First-principles data

CuIr2La2 (Immm, #71), (100) facet, 8.6 Å film by optB88-vdW => work function Φ 2.57 eV
Fe2BaSe4 (I4/m, #87), (100) facet, 3.8 Å film by r2SCAN meta-GGA => work function Φ 4.86 eV
Bi5InMg6 (P-1, #2), (010) facet, 13.1 Å film by HSE06 hybrid DFT => work function Φ 4.12 eV
Ni5Sc4Ca (P4/mmm, #123), (110) facet, 9.0 Å film by HSE06 hybrid DFT => work function Φ 3.29 eV
NiLaGe2 (Cmcm, #63), (001) facet, 4.2 Å film by DFT (PBEsol) => work function Φ 3.86 eV
In4Pd5Hf (P4/mmm, #123), (110) facet, 7.0 Å film by DFT (PBEsol) => work function Φ 4.46 eV
GaPd2Y, thin film exposing the (100) face, about 7 Å thick by r2SCAN meta-GGA => work function Φ 4.33 eV
PtSr2Ba3 (Immm, #71), (010) facet, 12.3 Å film by HSE06 hybrid DFT => work function Φ 2.42 eV
ScCaSe2 (P4/nmm, #129), (100) facet, 7.9 Å film by vdW-DF3-opt2 => work function Φ 3.17 eV
Cu2Pt3Mo (P4/mmm, #123), (101) facet, 8.0 Å film by r2SCAN meta-GGA => work function Φ 5.17 eV
AgAsS (Pnma, #62), (001) facet, 11.8 Å film by HISS => work function Φ 5.17 eV
Ga3NiBa (I4mm, #107), (100) facet, 4.4 Å film by r2SCAN meta-GGA => work function Φ 3.01 eV
ZrTiCu (I4mm), (110) surface, 8.6 Å film by DFT (PBEsol) => work function Φ 3.92 eV
InPt2Mg, thin film exposing the (100) face, about 8 Å thick ({110} on the underlying tetragonal axes), with Cd for the outermost In by vdW-DF2 => work function Φ 4.12 eV
Ga2Mn2Si, thin film exposing the (0001) face, about 10 Å thick (on the ordered crystal's own axes), with In for the outermost Ga by SOGGA => work function Φ 4.34 eV
LaAgPb, (11-20) film, about 7 Å thick by DFT (PBEsol) => work function Φ 3.81 eV